DFT results

Within MN15-L, La2 Na1 O6 Ta1 [No. 146] is found to have a theoretical maximum bandgap in the neighbourhood of the Fermi energy of 5.000 eV and a theoretical gap between the highest occupied and lowest unoccupied levels of 5.000 eV.
Ag1 Cu1 I6 Rh1 [No. 146] was studied in DFT-LDA (remark: doubtful: it includes the strain energy of another functional's geometry), where its heat of formation equals -0.50 eV per atom.
Within PET-OMat-S (machine-learned potential), neutral antimony on the phosphorus site in In3 P1 Sb2 [No. 164] (24-atom cell, from the pure elements) is found to have an energy of formation of 0.28 eV.
Within HSE, the neutral nitrogen interstitial in Fe2 Nb2 Y1 [No. 139] (25-atom cell) is found to have an electronic density of states near the Fermi level (within about 0.4 eV) of 0.514 states/eV per atom.
Fe substituting for Se (site 1 of 2) in epsilon-InSe [P-6m2] (25% Fe) was studied in HSE (remark: doubtful: the moment doesn't fit the electron count, so bands are partly filled on this k-mesh), where its theoretical gap between the highest occupied and lowest unoccupied levels equals 0.000 eV, its total spin moment per cell equals 2.879 μ_B and its largest single-site spin moment (m_max) equals 2.876 μ_B.
Within PET-MAD-S 1.6 (machine-learned potential), Cu3 Mg3 Y1 [No. 176] is found to have an atomic volume of 18.6 Å3/atom.
Within r²SCAN, zinc incorporated on the indium sublattice (next to 2 Ir) in In4 Ir1 Sr1 [No. 51] (1 in 16) is found to have a substitution energy E_sub of 0.07 eV.
Within r²SCAN, Au substituting for Hg (4-fold site) in Cs5Hg19 [I4/m] (1 in 19) is found to have an electronic density of states near the Fermi level (within about 0.4 eV) of 0.359 states/eV per atom.